Calculated properties

Formula; Space group; System; Functional; Remark; Result
β-Ga2O3; C2/m; Hf on Ga's site next to a vacancy of Ga, on the Ga site with 4 O neighbours at a mean 1.84 Å and the Ga site with 4 O neighbours at a mean 1.84 Å, net spin 2 μB at charge 0 and 1 μB at charge -1; r²SCAN; "it has rearranged away from the named sites; one charge is never the lowest (negative U); from an extrapolated curve; such values missed their lab check"; "relaxation energy in charge state 0, from the equilibrium geometry of charge state -1 0.98 eV; Huang–Rhys factor in charge state 0, starting from the geometry of charge state -1 25"
Ge; Fd-3m; Se on Ge's site at the Lomer edge dislocation, Burgers vector 1/2⟨110⟩, line along ⟨110⟩, glide plane (001), core structure: 5/7 ring, one defect per 16.1 Å of line; r²SCAN; the crystal between the cell's cores is strongly sheared; "shortest interatomic distance to Se at the core in charge state +2 2.47 Å; Löwdin Q(Se), core site, charge state +2 0.13 e; lowest-energy site to core center distance (q = +2) 4.6 Å; excess Voronoi volume, in the undecorated dislocation core, of the lowest-energy site for defect charge +2 -10.7 %"
(101)-oriented alpha-cristobalite SiO2 with 4.9 Q3 Si-OH surface sites per nm²; -; "band of the Si-O stretch of OH bonded to Si (mixed with the bend of OH bonded to Si; motion of the slab's own bonds; 5 modes per cell) at the reacting site before the step O-H* + Hf(OEt)4 → O-Hf(OEt)3* + EtOH, 1.6 nm² cell"; r²SCAN+rVV10; such values missed their lab check in r2SCAN+rVV10; "harmonic frequency ω of the band's lowest-frequency mode 891 cm⁻¹; max. harmonic freq. in the band 957 cm⁻¹"
gaseous Mo(CO)5(py); -; name: pentacarbonyl(pyridine)molybdenum; binary-encounter-Bethe (BEB) theory on G0W0 levels//ωB97X-D3(BJ); not checked against measurements; "maximum total electron-impact ionization cross section 35.0 Å²; electron energy at the peak of the ionisation cross section 81 eV"